## ZrO<sub>2</sub>/SiO<sub>2</sub> (IL)/Si(001), Zr atom (bonded to 1 H at 1.83 Å and 4 O at 1.97 to 2.18 Å; bonded to the added H; 1.1 Å into the amorphous SiO2 from the SiO2/ZrO2 interface nearest the channel's upper face) at interstitial H (charge -1; 2.7 Å into the amorphous SiO2 from the SiO2/ZrO2 interface nearest the channel's upper face) in a stack
HSE06 results
remark: one small model of the interface
ground-state IAO charge of Zr: 1.56 e

## amorphous InGaZnO4, reaction In-O + HF → In-F + H-O of one molecule with one In-O bond, at one 2.13 Å bond picked as typical, with the attacked In bonded to 6 O, and the leaving O to 1 Ga and 2 In at angles of 98° and 136° to the bond
PBE0-D3(BJ) on r2SCAN+rVV10 geometries results
remark: the same calculation in r2SCAN+rVV10 missed its lab check on reaction energies; a learned potential made the glass; other bonds change too; the search is unsure in glasses with a metal; the molecule falls apart with no barrier; the attacked bond doesn't fully break
ΔE<sub>rxn</sub> (vs. free molecule + empty glass, negative = favourable): -0.58 eV

## gold dialuminide [Fm-3m], Zr<sub>Au</sub> center, rich limits from the elemental reference phases or the onset of spontaneous vacancy formation, neglecting secondary compound phases
optB86b-vdW on r2SCAN geometries results
remark: not checked against measurements
heat of solution of bulk zirconium at the Au-rich limit: 3.31 eV
heat of solution of bulk zirconium at the Al-rich limit: 1.99 eV

## Si(110) with an overlayer of SiO<sub>2</sub>, interstitial O (charge 0; 0.3 Å into the Si from the interface; nearest its centre are O at 0.0 Å, Si at 1.6 Å and Si at 1.6 Å) in a stack
PBEsol on HSE06 geometries results
remark: atoms' shifts narrowly missed their lab check; one small model of the interface
initial-state Si 2p core-electron binding energy shift (ΔCEBE) induced by the defect on one atom lying 3.4 Å from its centre, the higher in value of 2 classes at that radius: -0.09 eV
change in initial-state O 1s binding energy caused by the defect at one atom 3.5 Å from its centre: -0.03 eV
change in initial-state O 1s binding energy caused by the defect at one atom 3.6 Å from its centre: -0.01 eV
change in initial-state Si 2p binding energy caused by the defect at one atom 3.7 Å from its centre: -0.02 eV
change in initial-state O 1s binding energy caused by the defect at one atom 3.8 Å from its centre: -0.01 eV
defect-induced Si 2p BE shift without final-state effects (mean of 2 atoms 4.0 Å from the defect center): -0.06 eV

## α-cristobalite SiO2(101) with 4.9 single silanols per nm², band of the wag of SiH2 bonded to two O (mixed with the Si-O stretch of OH bonded to Si; one mode per cell) at the reacting site after the step O-SiH2I* + H2O → O-SiH2(OH)* + HI (earlier: SiH2I2 binds at O-H and loses I as HI), 1.6 nm² cell
PBEsol results
remark: not checked against measurements; the product may have lower forms; rough, from few k-points
per-cell infrared absorption intensity summed over x and y in the surface plane: 350 km/mol

## molybdenum hemicarbide [Pbcn], Ag diffusion by exchange with a vacancy, replacing molybdenum, paired with a molybdenum vacancy, with a < c < b
r2SCAN results
Bader charge on Ag in the most stable configuration: 0.15 e
local magnetic moment on Ag in the most stable configuration: 0 μ_B
ground-state relaxation volume: -2.5 Å³
shortest Ag–C interatomic distance in the most stable configuration: 2.22 angstrom
shortest Ag–Mo interatomic distance in the most stable configuration: 2.79 angstrom

## gallium monophosphide, Mg<sub>Ga</sub>-S<sub>P</sub> associate, charge 0, atom: P with 3 Ga at 2.32 to 2.34 Å and 1 Mg at 2.45 Å, 2.5 Å from the defect
PBEsol ΔSCF on r2SCAN geometries results
remark: such values missed their lab check, which had only other elements; one k-point can split like atoms by about 0.3 eV
change in phosphorus 2p binding energy from its perfect-crystal value: -0.50 eV

## amorphous In-Zn mixed oxide with a molar In-to-Zn ratio of 5:1, O atom (bonded to 4 In; 2.77 Å from the defect) at interstitial H (charge -1; as H on metal; nearest metals In at 1.8 Å, In at 1.9 Å, In at 3.0 Å, In at 3.5 Å and Zn at 3.6 Å)
r2SCAN results
remark: such values missed their lab check; a learned potential made the glass; usually not the lowest form at this charge
¹⁷O quadrupolar coupling constant C_Q: 1.53 MHz
asymmetry parameter η of the electric field gradient tensor: 0.65

## amorphous In-Ga mixed oxide with a molar In-to-Ga ratio of 1:2, Ga atom (bonded to 4 O; to 5 O without the defect; 2.52 Å from the defect) at interstitial H (charge -1; as a hydroxyl; nearest metals Ga at 2.5 Å, Ga at 2.5 Å, Ga at 2.5 Å, Ga at 2.6 Å and In at 2.8 Å)
LAK on r2SCAN geometries results
remark: such values missed their lab check; a learned potential made the glass; metals trap two of the electrons, and in HSE06 such forms are almost never as stable as charge +1; includes a lasting rearrangement of the glass
NQCC C_Q for Ga-71: -15.0 MHz

## silicon-rich a-SiN:H ([H] = 13 at.%, cell composition Si<sub>52</sub>N<sub>56</sub>H<sub>16</sub>), one He atom, at one cell's bottleneck, in a ring of 4 Si and 4 N atoms, centred 1.87 Å from the nearest atom of the undisturbed glass, closest contact He to N 2.01 Å
r2SCAN+rVV10 results
remark: the glass is a bond-switching model
hop distance over the barrier: 6.4 angstrom
largest net host-atom displacement for the hop across the barrier: 0.1 angstrom
ΔE‡ for that one hop from the shallower to the deeper site (coarser settings): 1.88 eV
single-hop migration barrier from the deeper site (coarser settings): 2.08 eV

## tantalum disilicide [P6<sub>2</sub>22], Ca diffusion by exchange with a vacancy, Si-site species + V_Si pair, chemical-potential range cut off by elemental precipitation or spontaneous vacancies, stability against other compounds not imposed
RPBE on r2SCAN geometries results
remark: the same calculation in r2SCAN missed its lab check; diffusion in real samples may be far faster
activation energy for diffusion including vacancy formation in the tantalum-rich limit: 1.75 eV
activation energy for diffusion including vacancy formation in the silicon-rich limit: 2.42 eV

## H-terminated Si(100)-(2×1) (one H per dimer atom), etch step (*Si)2(*SiH)Si• + PF5(g) → (*Si)2(*SiH)SiF + PF4(g) (the dangling bond taking F from PF5), computational cell spanning 1.18 nm² in the surface plane
HSE06-D3(BJ)//r2SCAN+rVV10 with a ωB97M-V cluster correction results
remark: r2SCAN+rVV10 missed its lab check on barriers; other bonds change too; semilocal DFT tends to lower or remove radicals' barriers
E(TS) − E(adsorbed reactants): 0.42 eV
E(TS) − E(separated reactants): 0.24 eV
reverse activation energy relative to the adsorbed products: 0.85 eV
overall activation barrier including desorption (largest uphill energy difference from any state to a later one): 0.42 eV

## ion-pair process e⁻ + TiCl<sub>4</sub>(CO) → [TiCl<sub>4</sub>]⁻ + [CO]⁺ + e⁻ (gas phase)
CCSD(T)//ωB97X-D3(BJ) results
remark: not checked against measurements; some of this molecule's thresholds have a large triples correction
0 K thermochemical threshold energy: 11.26 eV

## a-InGaZnO (In:Ga:Zn = 2:3:1), O atom (of a hydroxyl; neighbours Ga at 1.97 Å (which has 5 O), Ga at 1.97 Å (5 O); H at 0.974 Å; 0.97 Å from the defect) at interstitial H (charge +1; as a hydroxyl; nearest metals Ga at 2.4 Å, Ga at 2.5 Å, Ga at 2.9 Å, Ga at 2.9 Å and In at 3.4 Å)
LAK with a full core hole on r2SCAN geometries results
remark: such values missed their lab check; a learned potential made the glass
O K-edge NEXAFS onset shift referenced to the same atom without the defect: 1.80 eV
ΔE<sub>centroid</sub> (O K-edge XAS, relative to the same atom without the defect): 0.81 eV

## magnesium monoxide, B<sub>Mg</sub>-F<sub>O</sub> associate, charge 0, Cs symmetry, atom: the defect's F, with 3 Mg as neighbours
r2SCAN results
highest single-atom vibrational wavenumber with all other atoms frozen: 498 cm⁻¹
Einstein-oscillator wavenumber ν̃_E for one atom vibrating along its second-stiffest axis in an otherwise rigid lattice: 333 cm⁻¹
lowest principal Einstein frequency of the atom with the rest of the lattice held fixed: 319 cm⁻¹

## O vacancy with added F near the amorphous La<sub>2</sub>O<sub>3</sub>/amorphous SiO<sub>2</sub> interface, 0.3 Å from interface 1 on the amorphous SiO<sub>2</sub> side
HSE06 results
remark: one site in one model; includes a wider rearrangement of the stack; its depth differs with its charge; not checked against measurements
E<sub>b</sub>(F) at E<sub>F</sub> = E<sub>C</sub> of a-La<sub>2</sub>O<sub>3</sub> (vs. free F atom, E<sub>b</sub> > 0 means bound): 6.43 eV

## bixbyite diindium trioxide, N<sub>O</sub>-V<sub>In</sub> associate, charge state 0, C1 symmetry
r2SCAN results
length of the defect's N-O bond: 1.246 angstrom
total spin magnetic moment: 2 μ_B

## a-InGaZnO (In:Ga:Zn = 4:1:1), In atom (bonded to 6 O at 2.12 to 2.60 Å), sample 5, generated by quenching, no defect introduced
HSE06 on r2SCAN geometries results
remark: such values missed their lab check, which had only other elements; a learned potential made the glass
¹¹⁵In quadrupolar coupling constant C_Q: -203 MHz

## anatase titanium(IV) oxide, Fe<sub>Ti</sub> center, M<sub>tot</sub> = 3 μ_B at q = +1, M<sub>tot</sub> = 4 μ_B at q = 0
r2SCAN results
remark: the same atoms are lower as another defect
ΔQ in the one-dimensional configuration coordinate diagram (+1/0): 1.36 amu^½ Å
largest atom displacement on changing charge state, +1/0: 0.10 angstrom

## a-InGaZnO (In:Ga:Zn = 2:1:3), H atom (neighbours Ga at 1.55 Å (which has 3 O), Zn at 1.89 Å (4 O); nearest O at 2.47 and 2.64 Å) at interstitial H (charge -1; as H on metal; nearest metals Ga at 1.6 Å, Zn at 1.9 Å, Zn at 3.1 Å, In at 3.2 Å and In at 3.3 Å)
HSE06 on r2SCAN geometries results
remark: such values missed their lab check, which had only other elements; a learned potential made the glass; usually not the lowest form at this charge; includes a lasting rearrangement of the glass
nuclear quadrupole coupling constant C_Q of ²H: 0.095 MHz
asymmetry parameter η of the electric field gradient tensor: 0.08

## amorphous In-Ga mixed oxide with a molar In-to-Ga ratio of 3:1, O atom (of a hydroxyl; neighbours Ga at 1.94 Å (which has 4 O), In at 2.29 Å (5 O), In at 2.35 Å (6 O); H at 0.978 Å; 0.98 Å from the defect) at interstitial H (charge +1; as a hydroxyl; nearest metals Ga at 2.4 Å, In at 2.6 Å, In at 2.7 Å, In at 3.4 Å and In at 3.6 Å)
LAK with a full core hole on r2SCAN geometries results
remark: such values missed their lab check; a learned potential made the glass
O K-edge NEXAFS onset shift referenced to the same atom without the defect: 2.00 eV
ΔE<sub>centroid</sub> (O K-edge XAS, relative to the same atom without the defect): 0.84 eV

## B1 lead monoselenide, Al<sub>i</sub> center
r2SCAN+rVV10 results
distance between Al and its nearest neighbor Se in the +3 charge state: 2.40 angstrom

## clean (100) surface of TiN, surface Ti atom (bonded to 5 N, and to Br of the adsorbate; level with the adsorbate-free surface's top heavy atom) beside adsorbed atomic Br, θ = 0.86 nm⁻²
RPBE ΔSCF on r2SCAN+rVV10 geometries results
remark: its lab check passed, but had no case like this; its calibration, in a metal, may not carry over
binding energy of the Ti 2p3/2 photoemission line (zero at the Fermi level, calibrated using one measured line): 455.11 eV

## gas-phase protolysis Pt(acac)2 + H2O2 → Pt(acac)(OOH) + Hacac, Hacac: acetylacetone (enol), acac: acetylacetonate
r2SCAN-D4//ωB97X-D3(BJ) results
remark: the same calculation in ωB97M-V missed its lab check on transition metals' reaction enthalpies
heat of reaction ΔH at 298 K: 124.7 kJ/mol